Simulation summary

Compound  Symmetry  Method  Calculated smallest direct gap [eV]  observed
rhombohedral zinc indium sulfide  R3m  TASK  1.065  band gap 2.86 eV (300 K, direct, allowed, optical)